First-principles data

Calculations on orthorhombic Cu1 F4 K2 (space group Cmce, #64) with r²SCAN yield a distance to the convex hull of 0.0 meV per atom, an E_coh of 3.86 eV per atom and a volumetric mass density of 3.35 g/cc. Measurements on Cu1 F4 K2 (phase not stated) find a density of 3.29 g/cm³.